DFT results

Calculations on Na₇H₅O [Cmcm] with HSE06 yield a calculated VBM–CBM gap of 3.82 eV.
With r2SCAN+rVV10, we obtain for C₁₇H₁₈N₂O [P2₁] an O-site V_zz of -14.9 ×10²¹ V/m², an EFG asymmetry parameter η at the O site of 0.25, a magnitude of e²qQ/h at the O site of 9.22 MHz and a highest-frequency O NQR line of 2.73 MHz.
With r2SCAN, we obtain for ordered RhIn₀.₂Ga₀.₈ [P4/mmm] a 4s orbital population per Ga atom (occupied states) of 1.0, a Ga 4s-band center vs. E_F (occupied states) of -8.12 eV, a 4p orbital population per Ga atom (occupied states) of 2.0 and a Ga 4p-band center vs. E_F (occupied states) of -4.73 eV.
Calculations on C₁₉H₁₃Cl₂NO₂S [P-1] with r2SCAN+rVV10 yield a calculated VBM–CBM gap of 3.01 eV.
Calculations on CoGeOS [P21/m] with r2SCAN+rVV10 yield a ΔH_f of -0.62 eV atom⁻¹.
With r2SCAN+rVV10, we obtain for C₁₁H₁₈N₈O₃ [Pmn2₁] a nearest-neighbour H–N distance of 1.01 Å, a nearest-neighbour C–H distance of 1.09 Å, a nearest-neighbour C–O distance of 1.22 Å, a nearest-neighbour C–N distance of 1.34 Å and a minimum C–C interatomic distance of 1.51 Å.
With r2SCAN shifted to the HSE06 gap, we obtain for BiAgCsF₆ [P1] a lowest photon energy with direct absorption coefficient α_dir ≥ 1 μm⁻¹ of 2.90 eV, a calculated offset of the absorption onset above the band gap of 0.05 eV, a lowest photon energy with direct absorption coefficient α_dir ≥ 10 μm⁻¹ of 3.51 eV, a direct absorption coefficient at 589 nm of 0.00 per μm and an ideal PCE at 0.5 μm absorber thickness (direct transitions only) of 2.2 %.
Calculations on ZnSrAs₂ [Pnma] with r2SCAN yield a reflectivity (450 nm) of 42 %, a reflectivity (550 nm) of 37 %, a reflectivity (633 nm) of 35 % and a reflectivity (650 nm) of 34 %.
Calculations on PdRb₂Sb₂ [Cmcm] with r2SCAN+rVV10 yield an electron density-of-states effective mass of 2.2 m_0, a N_C (300 K) of 8.4e+19 cm⁻³, a splitting between the lowest and second-lowest conduction bands of 0.00 eV, a m_h* of 1.5 m_0, a density-of-states mass m_d* for holes of 3.3 m_0 and a N_V (300 K) of 1.5e+20 cm⁻³.
Calculations on aluminium monotelluride [Fmm2] with r2SCAN+rVV10 (remark: elastically unstable) yield an elastic stiffness C11 of 76.4 GPa, an elastic stiffness C12 of 10.8 GPa, an elastic stiffness C13 of 20.1 GPa, an elastic stiffness C22 of 26.7 GPa, an elastic stiffness C23 of 3.8 GPa and an elastic stiffness C33 of 74.7 GPa.
With r2SCAN, we obtain for VAu3 [P4/mmm] a density of states at the Fermi energy including spin-orbit interaction of 0.39 per eV per atom.
Calculations on NiTbSb₂ [P4/nmm] with r2SCAN yield an absorption cross section per unit volume of a small sphere in water from 400 to 700 nm of 18 μm²/μm³ and an absorption cross section per unit volume of a small sphere in water from 700 to 1350 nm of 6.1 μm²/μm³.
With r2SCAN+rVV10, we obtain for InNaGeTe₄ [I-4] a Te-site V_zz of -48.6 ×10²¹ V/m² and an EFG asymmetry parameter η at the Te site of 0.82.
Calculations on RuSc₃Si₃ [C2/m] with r2SCAN yield a 3d orbital population per Sc atom (occupied states) of 1.9, a Sc 3d-band center vs. E_F (occupied states) of -1.82 eV, a 4d orbital population per Ru atom (occupied states) of 7.6, a Ru 4d-band center vs. E_F (occupied states) of -2.70 eV, a 3p orbital population per Si atom (occupied states) of 3.1 and a Si 3p-band center vs. E_F (occupied states) of -3.18 eV.
With r2SCAN, we obtain for Sn₄Pd₂LaBa [Amm2] a Ba 5d partial density of states at the Fermi level per eV per Ba atom of 0.35, a La 5d partial density of states at the Fermi level per eV per La atom of 0.63, a La 4f partial density of states at the Fermi level per eV per La atom of 0.090, a Pd 4d partial density of states at the Fermi level per eV per Pd atom of 0.23, a Sn 5s partial density of states at the Fermi level per eV per Sn atom of 0.052 and a Sn 5p partial density of states at the Fermi level per eV per Sn atom of 0.33.
Calculations on Bi3CmO6 [R3] with r2SCAN shifted to the HSE06 gap yield a lowest photon energy with direct absorption coefficient α_dir ≥ 1 μm⁻¹ of 3.60 eV, a calculated offset of the absorption onset above the band gap of 0.28 eV, a lowest photon energy with direct absorption coefficient α_dir ≥ 10 μm⁻¹ of 3.72 eV, a direct absorption coefficient at 589 nm of 0.00 per μm and an ideal PCE at 0.5 μm absorber thickness (direct transitions only) of 0.9 %.
Calculations on Cr₄Mo₅V [P4/mmm] with r2SCAN yield a dip position in the reflection spectrum of 470 nm and a reflectivity at the bottom of the spectral dip of 58 %.
Calculations on SnPb₇Te₈ [Fm-3m] with GW (G₀W₀@r2SCAN) yield a Z factor at the valence band edge of 0.77 and a spectral weight of the quasiparticle peak at the CBM of 0.78.
Calculations on PdIr₂Mg₈ [Immm] with r2SCAN yield an absorption cross section per unit volume of a small sphere in water from 400 to 700 nm of 20 μm²/μm³ and an absorption cross section per unit volume of a small sphere in water from 700 to 1350 nm of 4.8 μm²/μm³.
With r2SCAN, we obtain for InNiPt₂ [P4/mmm] a reflectivity (450 nm) of 62 %, a reflectivity (550 nm) of 64 %, a reflectivity (633 nm) of 65 % and a reflectivity (650 nm) of 66 %.
With r2SCAN, we obtain for LaRb₃F₆ [C2/m] a calculated VBM–CBM gap of 6.57 eV.
With r2SCAN, we obtain for Ag₄Mg [C2/m] an elastic stiffness C46 of 12.7 GPa.
Calculations on SnAl₄Au₃Y₂ [P-4m2] with r2SCAN yield an Y 4d partial density of states at the Fermi level per eV per Y atom of 0.59, an Au 5d partial density of states at the Fermi level per eV per Au atom of 0.065, an Al 3p partial density of states at the Fermi level per eV per Al atom of 0.22, a Sn 5s partial density of states at the Fermi level per eV per Sn atom of 0.037 and a Sn 5p partial density of states at the Fermi level per eV per Sn atom of 0.17.
Calculations on AuLaBaTeS₂ [Cmcm] with r2SCAN+rVV10 (remark: elastically unstable) yield an elastic stiffness C44 of -18.6 GPa, an elastic stiffness C55 of 21.9 GPa and an elastic stiffness C66 of 31.4 GPa.